orthorhombic CuGe3Te4 (space group Cmmm), at 8 GPa by DFT-PBE => electronic density of states near the Fermi level (within about 0.2 eV) 0.352 states/eV per atom
monoclinic Mo3N4W (space group P2/m) by DFT-PBEsol => electronic density of states near the Fermi level (within about 0.2 eV) 0.446 states/eV per atom, Voigt–Reuss–Hill shear modulus 251.4 GPa, Hill Young's modulus EH 620.7 GPa, isotropic Poisson ratio (VRH) 0.234, isotropic aggregate VP 8.061 km/s, vt (polycrystal) 4.747 km/s